Calculated properties

Compound  Symmetry  Case  Theory  Remark  net magnetization [μ_B/atom]
CaMnBrCl5  P1  -  HSE  -  0.38
CoNi3Al2  P2/m, No. 10  -  GGA-PBEsol  -  0.27
Ag2MnInO4  C2/m, No. 12  -  HISS  -  0.00
Ta2Ti3CN4  P3m1, No. 156  -  AM05  -  0.07
Mn2Ge  P63/mmc  -1% biaxial strain in the (0001) plane  WC  -  1.72
Fe2BiSbO8  Immm, No. 71  +1.6% uniaxial strain along [100]  BLYP  -  0.00
AgCuV2O4  P-6m2, No. 187  -  HSE03  doubtful: it relaxed to a cell whose proportions differ from the given one's by over 8%  0.50
Na3EuBi2S6  C2/m  -  r²SCAN  -  0.50
Fr2MnCl6  Fm-3m  -  r2SCAN+SOC  -  0.33
Ca2HfVSb4  P2/m, No. 10  on the lattice of Ca2HfZrSb4  HSE  -  0.23
Ni3Ag3O4  R-3m, No. 166  -  PBEsol+SOC  -  0.11
Cr3Al  Fm-3m, No. 225  on the lattice of Co3Al  r²SCAN  doubtful  0.74